DFT results

| Crystal | System | Method | Remark | Infrared intensity (per cell, field normal to the surface) [km/mol] |
|---|---|---|---|---|
| α-cristobalite SiO₂(101) slab bearing 4.9 single silanols (≡Si-OH) per square nanometer of surface | band of the O-H stretch of weakly hydrogen-bonded OH bonded to Si (the lower in wavenumber of 2 such; one mode per cell) at the reacting site after the step O-H* + BCl3 → O-BCl2* + HCl, 1.6 nm² supercell | r²SCAN+rVV10 | not checked against measurements; the product may have lower forms | 100 |
| clean Si(111)-(2×2) adatom surface | band of the antisymmetric deformation of GeH3 bonded to Si (4 modes per cell) at the reacting site after the step Ge2H6(g) → GeH3* + GeH3* (at an adatom and the nearest rest atom (bare Si and bare Si)), 1.5 nm² supercell | r²SCAN+rVV10 | not checked against measurements; the product may have lower forms | 0.1 |